Crystal & Symmetry & System & Method & Remark & Result \\
\hline
Ga2Al4N3P3 & P3m1 & neutral Ga vacancy (3-fold site), 48-atom cell & r²SCAN & doubtful: the moment doesn't fit the electron count, so bands are partly filled on this k-mesh & net spin moment of the cell 2 μB; largest spin moment on one atom 0.528 μB \\
monoclinic In$_{3}$PAs$_{2}$ & Pm, #6 & $\mathrm{Fe_{In}}$ (site 3 of 6), dopant: Fe, 16.7% & GGA-PBEsol & doubtful: the moment doesn't fit the electron count, so bands are partly filled on this k-mesh & net spin moment of the cell 3.576 μB; largest spin moment on one atom 2.766 μB \\
YGaAl6N8 & P-42m & Ca substituting for Y, 1 in 4 & r²SCAN & - & net spin moment of the cell 1 μB; largest spin moment on one atom 0.128 μB \\
zircon LuVO$_{4}$ & - & $\mathrm{Ni_{V}}$, site fraction 1/6 & GGA-PBEsol & - & net spin moment of the cell 1 μB; largest spin moment on one atom 0.481 μB \\
monoclinic Hg$_{4}$Zn$_{2}$Se$_{3}$Te$_{3}$ & Pm, #6 & $\mathrm{Au_{Hg}}$ (site 4 of 4), site fraction 1/8 & DFT-LDA & doubtful & net spin moment of the cell 0.210 μB; largest spin moment on one atom 0.028 μB \\
cubic Cs$_{2}$MgFeC$_{6}$N$_{6}$ & Fm$\bar{3}$m, #225 & $\mathrm{Al_{C}}$, site fraction 1/12 & r2SCAN+rVV10 & - & net spin moment of the cell 1 μB; largest spin moment on one atom 0.604 μB \\
trigonal Mg$_{3}$Nb$_{6}$O$_{11}$ & P$\bar{3}$m1, #164 & $\mathrm{Cr_{Mg}}$ (6-fold site), site fraction 1/6 & r2SCAN+rVV10 & doubtful: the moment doesn't fit the electron count, so bands are partly filled on this k-mesh & net spin moment of the cell 2.381 μB; largest spin moment on one atom 2.509 μB \\
Bi3TaO7 & C2221 & W substituting for Ta, 1 in 4 & GGA-PBEsol & - & net spin moment of the cell 1 μB \\
hexagonal Na$_{3}$Ca$_{3}$AlP$_{4}$ & P6$_{3}$mc, #186 & neutral $\mathrm{P_{i}}$, 44 atoms per supercell & GGA-PBEsol & - & net spin moment of the cell 1 μB; largest spin moment on one atom 0.218 μB \\
cubic Bi$_{4}$Si$_{3}$O$_{12}$ & I$\bar{4}$3d, #220 & $\mathrm{Zr_{Bi}}$, site fraction 1/8 & DFT-LDA & - & net spin moment of the cell 0.997 μB; largest spin moment on one atom 0.433 μB \\
orthorhombic MgCd$_{2}$Zn$_{3}$Te$_{6}$ & Pmm2, #25 & neutral $\mathrm{V_{Zn}}$ (site 2 of 3), 24 atoms per supercell & AK13 & doubtful & net spin moment of the cell 1.927 μB \\
Al5AsSb4 & I-4 & neutral H interstitial, 40-atom cell & MGGAC & - & net spin moment of the cell 0.993 μB; largest spin moment on one atom 0.234 μB \\
hexagonal Ga$_{2}$AlSb$_{3}$ & P6$_{3}$mc, #186 & neutral $\mathrm{V_{Sb}}$ (next to 3 Al and 1 Ga), 36 atoms per supercell & r2SCAN+D3(BJ)-ATM & doubtful & net spin moment of the cell 1 μB \\
monoclinic Cd$_{3}$Zn$_{2}$S$_{2}$Se$_{3}$ & Cm, #8 & $\mathrm{As_{Se}}$ (next to 1 Cd and 3 Zn), site fraction 1/9 & r2SCAN+D3(BJ) & doubtful: the moment doesn't fit the electron count, so bands are partly filled on this k-mesh & net spin moment of the cell 0.547 μB; largest spin moment on one atom 0.112 μB \\
wolframite InTaO$_{4}$ & P2/c, #13 & $\mathrm{Co_{Ta}}$, site fraction 1/4 & vdW-DF2 & - & net spin moment of the cell 2 μB; largest spin moment on one atom 0.917 μB \\
ScGa3Al3N7 & Cm & S substituting for N (site 3 of 7), 1 in 21 & GGA-PBEsol & doubtful: the moment doesn't fit the electron count, so bands are partly filled on this k-mesh & net spin moment of the cell 0.889 μB; largest spin moment on one atom 0.074 μB \\
PbCdOCl2 & P21/c & neutral Cl vacancy (2-fold site), 40-atom cell & r2SCAN+rVV10 & - & net spin moment of the cell 1 μB; largest spin moment on one atom 0.109 μB \\
InGa6AlN8 & F-43m & neutral N vacancy (next to 3 Ga and 1 In), 32-atom cell & GGA-PBEsol & doubtful: the moment doesn't fit the electron count, so bands are partly filled on this k-mesh & net spin moment of the cell 0.558 μB; largest spin moment on one atom 0.065 μB \\
cubic CaMnF$_{6}$ & Fm$\bar{3}$m, #225 & $\mathrm{Ga_{Mn}}$, site fraction 1/4 & r²SCAN & doubtful: the moment doesn't fit the electron count, so bands are partly filled on this k-mesh & net spin moment of the cell 9.293 μB; largest spin moment on one atom 2.676 μB \\
orthorhombic FrTl$_{2}$F$_{7}$ & Cmmm, #65 & neutral $\mathrm{H_{i}}$, 30 atoms per supercell & DFT-LDA & - & net spin moment of the cell 1 μB \\
orthorhombic Cu$_{2}$MnZrS$_{4}$ & Fmm2, #42 & neutral $\mathrm{Cu_{Zr}}$, 32 atoms per supercell & r²SCAN & doubtful: the moment doesn't fit the electron count, so bands are partly filled on this k-mesh & net spin moment of the cell 0.722 μB; largest spin moment on one atom 4.283 μB \\
K$_2$RbSbBr$_6$ & R3, no. 146 & tellurium incorporated on the bromine sublattice (Te$_{Br}$) (site 2 of 2), 1/18 substitution & mTASK & - & net spin moment of the cell 1 μB; largest spin moment on one atom 0.508 μB \\
triclinic BaRu$_{2}$O$_{8}$ & P$\bar{1}$, #2 & $\mathrm{N_{O}}$ (site 3 of 3), site fraction 1/24 & HISS & - & net spin moment of the cell 5 μB; largest spin moment on one atom 0.481 μB \\
pseudobrookite-type Al$_{2}$TiO$_{5}$ & - & $\mathrm{Ni_{Al}}$, dopant: Ni, 25% & DFT-LDA & - & net spin moment of the cell 1 μB; largest spin moment on one atom 0.709 μB \\
In$_{2}$Ga$_{4}$Te$_{3}$S$_{3}$ & - & $\mathrm{Sb_{Te}}$ (next to 1 Ga and 2 In) in a sheet, dopant: Sb, 16.7% & r2SCAN+D3(BJ) & doubtful & net spin moment of the cell 0.333 μB; largest spin moment on one atom 0.046 μB \\
tetragonal RbNiC$_{2}$N$_{2}$Cl & I4/mmm, #139 & neutral $\mathrm{Cl_{N}}$, 28 atoms per supercell & PBEsol+SOC & doubtful: the moment doesn't fit the electron count, so bands are partly filled on this k-mesh & net spin moment of the cell 3.722 μB; largest spin moment on one atom 1.424 μB; largest orbital moment on one atom, in size 0.100 μB \\
tetragonal Li$_{2}$VGeO$_{5}$ & P4/nmm, #129 & $\mathrm{Mg_{Li}}$, dopant: Mg, 25% & r2SCAN+SOC & - & net spin moment of the cell 2.999 μB; largest spin moment on one atom 1.444 μB; largest orbital moment on one atom, in size 0.025 μB \\
monoclinic Y$_{2}$C$_{3}$N$_{6}$ & C2/m, #12 & $\mathrm{As_{C}}$ (site 2 of 2), site fraction 1/9 & BLYP & - & net spin moment of the cell 1 μB; largest spin moment on one atom 0.337 μB \\
SrCoO2Br & Cmcm & Te substituting for Br, 1 in 6 & HSE03 & - & net spin moment of the cell 11 μB; largest spin moment on one atom 1.927 μB \\
monoclinic NiTeO$_{4}$ & P2$_{1}$/c, #14 & $\mathrm{S_{O}}$ (next to 2 Ni and 1 Te), site fraction 1/24 & TM & - & net spin moment of the cell 0.001 μB; largest spin moment on one atom 1.614 μB \\
bixbyite In$_{2}$O$_{3}$ & - & $\mathrm{W_{In}}$ (site 1 of 2), site fraction 1/16 & r2SCAN+rVV10 & doubtful: the moment doesn't fit the electron count, so bands are partly filled on this k-mesh & net spin moment of the cell 2.037 μB; largest spin moment on one atom 1.088 μB \\
tetragonal UAsS & P4/nmm, #129 & neutral $\mathrm{V_{As}}$, 24 atoms per supercell & GGA-PBEsol & doubtful & net spin moment of the cell 17.57 μB \\